[r2SCAN meta-GGA] reduced-density amorphous InGaZnO4 (ρ = 5.24 g cm⁻³), Ga atom (bonded to 4 O; 3.66 Å from the defect) at interstitial H (charge -1; as a hydroxyl; nearest metals Zn at 2.5 Å, Zn at 2.6 Å, In at 2.8 Å, Ga at 2.9 Å and Zn at 3.1 Å) (remark: such values missed their lab check; a learned potential made the glass; the structure isn't a minimum in HSE06; metals trap two of the electrons, and in HSE06 such forms are almost never as stable as charge +1): ⁷¹Ga NMR quadrupolar coupling parameter C_Q = 21.4 MHz, quadrupole asymmetry parameter η = 0.70
[ωB97M-V/SMD//B3LYP-D4] breaking of the Ga-P bond in a cluster model of GaP, GaCl2(H2O)-PH2, on reaction with HBr in the aqueous phase, 3 further explicit waters, etchant at 1 mol/L, its parts already together, a path on which the metal first binds the new group (remark: this method missed its lab check; includes the metal's uptake of water; the metal may hold too few waters): Gibbs energy of the first intermediate relative to the separated reactants, with the bond whole and no new group other than water on the metal, 25 °C = -5.2 kJ/mol
[r²SCAN with semicore states] a-In-Ga-O (cation ratio In:Ga = 1:5), O atom (bonded to 1 In and 2 Ga at 1.84 to 2.33 Å), defect-free, quenched sample 3 (remark: such values missed their lab check; a learned potential made the glass): electric quadrupole coupling constant C_Q of the O-17 nucleus = 5.46 MHz
[r²SCAN+rVV10 on r²SCAN geometries] Rh_i in amorphous LaAlO3, charge +1, Fermi level at mid-gap, mean over cells' lowest sites (remark: not checked against measurements; a learned potential made the glass): E_sol (ref. bulk Rh) = 1.73 eV, insertion energy relative to an isolated Rh atom = -4.06 eV
[r2SCAN meta-GGA] CaO (Fm-3m), in shear on (110) along [1-10], other stresses relaxed: shear stress based on instantaneous area at a shear strain γ of 1.4% = 1.20 GPa, shear stress based on instantaneous area at a shear strain γ of 3.5% = 2.96 GPa, shear stress based on instantaneous area at a shear strain γ of 7% = 5.69 GPa, shear stress based on instantaneous area at a shear strain γ of 10.5% = 8.04 GPa
[rev-vdW-DF2] SiH3SiH2 adsorbate on the silicon-terminated (10-12) face of TaSi2 already covered by 11.8 additional silicon atoms per square nanometer, 1.53 nm² cell: shortest Si_ads–Si_surf distance = 2.34 Å, largest Si-H bond length inside the adsorbate = 1.50 Å, intra-adsorbate Si–Si bond length = 2.35 Å
[PBEsol ΔSCF on r²SCAN+rVV10 geometries] ZnO(10-10) (wurtzite), hydroxylated, with 3.0 terminal OH/nm², 3.0 bridging OH/nm² and 3.0 H2O/nm², Al atom (in AlCl2; bonded to 2 Cl, and to 2 O of the surface) of the adsorbed product of the step O-H* + AlCl3 → O-AlCl2* + HCl, coverage 0.75 per nm² (remark: its lab check passed, but had no case like this; its calibration, in a metal, may not carry over; the product may have lower forms): EB(Al 2p3/2) (adsorbate-free surface E_vac = 0, calibrated to one experimental line) = 78.94 eV
[r2SCAN meta-GGA] amorphous indium gallium zinc oxide with an atomic ratio of In:Ga:Zn = 3:1:1, In atom (bonded to 5 O; 3.66 Å from the defect) at an O vacancy holding two H (charge 0; as two H on metals; the missing O was bonded to 3 In and 1 Zn; nearest metals In at 2.1 Å, In at 2.1 Å, Zn at 2.3 Å, In at 2.5 Å and Zn at 2.9 Å) (remark: not checked against measurements; a learned potential made the glass; with the core hole its sign may differ): In 1s binding energy shift without final-state effects, relative to the In average in the defect-free film = 0.32 eV, In 1s binding energy shift without final-state effects, relative to the same atom in the absence of the defect = -0.06 eV
[RPBE on r²SCAN geometries] MoP (P-6m2), Re diffusing interstitially (remark: not checked against measurements): barrier to migration parallel to the (001) plane = 0.67 eV, 3D migration barrier = 1.09 eV, highest saddle-point energy along the Re diffusion path relative to bulk Re = 7.82 eV
[r2SCAN meta-GGA] Zn-substituted polar orthorhombic ZrO2 with Zn on 3.12% of cation sites and 1.56% of the O sites vacant to compensate it, (111) film at 0% biaxial strain, one quasi-random Zr31ZnO63 cell, uniform polarization reversal through the tetragonal structure (remark: not checked against measurements): transition-state energy for polarization switching, relative to the initial polar state = 29.2 meV per formula unit, relative energy of the reversed state (initial state = 0, dopants not redistributed) = 8.2 meV per formula unit, Ps along c (ΔP/2) = 46.8 μC/cm²
[ωB97X-D3(BJ)] oxidative addition reaction Mo(CH2CHCHCH2)2 + NH3 → MoH(CH2CHCHCH2)2(NH2) in the gas phase: Hirshfeld atomic charge q(Mo) in the product = 0.54 e
[harmonic transition-state theory on rev-vdW-DF2] the reaction SiHCl3* → SiHCl2* + Cl* on Si-terminated tetragonal MoSi2(112) precovered with 4.0 PF3 per nm², 1.24 nm² cell (remark: this method missed its lab check on clean surfaces' barriers; the layer has a lower arrangement that the search missed; the search may have missed a lower arrangement of the layer; any barrier to entering the layer is left out; only an estimate, as no saddle converged): log10 of the reactive uptake coefficient at 300 °C, excluding site blocking by the layer = -6.8
[r²SCAN+rVV10] amorphous-phase Hf2Si2O5N2, reaction Si-O + H2 → Si-H + H-O of one molecule with one Si-O bond, at the bond with the lowest transition state found (remark: barely checked against measurements; a learned potential made the glass; probably about 0.2 eV too low, to judge by coupled cluster on molecules; the search is unsure in glasses with a metal; the attacked bond doesn't fully break; a higher saddle may lie on the way; includes the molecule's move from another atom, where it may react more easily): energy barrier relative to the most stable pre-reaction complex at the bond = 0.79 eV
[ωB97M-V/SMD//B3LYP-D4] first transition state in the aqueous cleavage of the Si-Si bond of SiF3-SiH3 (a cluster model of silicon) by water (helped by NH3), 3 further explicit waters, etchant at 1 mol/L, associative path; at this point: Si-O forms and 2 H transfers: Wiberg bond order (WBO) of the silicon–silicon bond to the leaving group = 0.93, q_IAO(central Si) = 1.65 e, IAO partial charge of the leaving silicon atom = 0.34 e, Wiberg index of the developing Si···O bond = 0.22
[LDA on r²SCAN+rVV10 geometries] free-standing (100) slab of polar orthorhombic (Pca21) HfO2 with 6 cation layers, polar axis c, 1×2 cell, bare, doped with 1 Ca for Hf and 1 O vacancy per 51 Å² cell, dopants in the middle layers (remark: not checked against measurements; the doped film is only metastable; includes a rearrangement of a face): E_sol per Ca (rocksalt CaO → monoclinic HfO2) = 1.127 eV per Ca, abs. change in face-to-face E_vac offset (doped vs. undoped) = 0.47 eV
[r²SCAN+rVV10] wurtzite ZnO:Ge with 4.17% cation-site substitution and 4.17% of cation sites vacant for charge compensation, stress-free, one quasi-random Zn44Ge2O48 cell: mean bond length around Ge = 1.770 Å
[ωB97X-D3(BJ)] product complex of the gas-phase protolysis YCp3 + HCOOH → Y(HCOO)Cp2 + CpH, singlet: H-C internuclear distance for the bond formed in going from reactants to products = 1.10 Å, H-C MBO (bond formed on reaction) = 0.90
[harmonic transition-state theory on rev-vdW-DF2] bond scission in Si3H8* giving SiH3SiHSiH3* + H* on Si-terminated tetragonal WSi2(112) after adsorption of an additional 14.5 Si atoms nm⁻², 1.24 nm² cell (remark: this method missed its lab check on clean surfaces' barriers; the surface itself rearranges; the layer rearranges into a lower form than its reference; an adsorbed state may be short-lived; the search may have missed a lower arrangement of the layer): log₁₀ of the forward rate constant kf (s⁻¹) at 200 °C = 8.6, log₁₀ of the forward rate constant kf (s⁻¹) at 300 °C = 9.2, log₁₀ of the forward rate constant kf (s⁻¹) at 400 °C = 9.6
[HSE06 hybrid DFT] polar orthorhombic (Pca21) HfO2 with S on 6.25% of the anion sites, stress-free, Hf32O60S4 cell, single domain, axis 1 the long one and 3 along the polarization as counted from fluorite (remark: not checked against measurements): C11 = 357 GPa, C22 = 358 GPa, C33 = 350 GPa, C23 = 126 GPa, C13 = 101 GPa, C12 = 157 GPa
[HSE06 hybrid DFT] a Si vacancy with added 4 H near the interface of Si4O5N2 on Si(001), 1.0 Å into the Si from interface 1 (remark: one site in one model; the defect moves or rebonds away from this site): net spin magnetic moment in charge state +1 = 1 Bohr magnetons, largest Hirshfeld atomic magnetic moment, on Si, in charge state +1 = 0.47 Bohr magnetons
[RPBE on r²SCAN+rVV10 geometries] TiN/o-Hf0.5Zr0.5O2/TiN stack in short circuit ((001)-oriented Pca2_1 film, Ti-terminated (111) electrodes), 8 cation planes thick, ordered alloy, rock-salt TiN strained to fit the film, single domain, polarization counted from cubic fluorite, with Al in place of all the outermost cations and 1/2 O removed for each outermost cation at its top interface (remark: not checked against measurements; an interface reacted; such voltages were far off in lab checks, mostly with the wrong sign): built-in voltage Vbi (top minus bottom electron barrier, D = 0) = 0.50 V
[r²SCAN+rVV10] α-cristobalite SiO2(101) with 4.9 Q3 silanols per nm², etch step (*O)SiF3 + HF(g) + H2O(g) → *OH + H2O(g) + SiF4(g) (HF breaking the last Si-O back bond, with H2O as the proton's relay; once the site has reacted with 2 HF), 1.63 nm² cell: zero-point correction to the activation barrier (from an intermediate) = -0.08 eV, zero-point energy correction to the transition-state energy, relative to the separated reactants = 0.15 eV, zero-point energy correction to the co-adsorption energy of the reactant pair before reaction = 0.18 eV, ZPE correction to the reaction energy (separated reactants → separated products) = 0.07 eV
[r²SCAN+rVV10] ferroelectric Pca2_1 HfO2(001) film sandwiched between Mo(110) electrodes under short-circuit conditions, 8 cation planes thick, bcc Mo strained to fit the film, abrupt single-domain model, polarization counted from cubic fluorite, with 1/2 O added for each outermost cation at its top interface, polarized away from the top interface, planes counted from the interface that the polarization points away from (remark: not checked against measurements): out-of-plane polar off-centering of cations relative to anions in cation plane 7 = 0.32 Å
[ωB97M-V//ωB97X-D3(BJ)] gaseous B(NHtBu)2, name: bis(tert-butylamido)boron (remark: not checked against measurements): adiabatic electron affinity = 0.26 eV